Simulation summary

Q: What does SOGGA11 give for D022 NbPd3 (space group I4/mmm)?
A: The DOS near E_F (about ±0.4 eV) is 0.523 states/eV per atom.

Q: What does HSE06 give for the (010) facet of CuAlSSe (space group Cc) (t_film = 3.8 Å)?
A: The ionisation energy is 6.63 eV.

Q: What does r2SCAN give for the calcium platinum phosphide Ca₂PtP (space group Amm2)?
A: The V/N is 22.9 A^3/atom.

Task: estimate the HSE06 result for Cd substituting for V in zircon-type LuVO4 (space group I41/amd) (1 in 6).
Answer: substitution energy E_sub 13.34 eV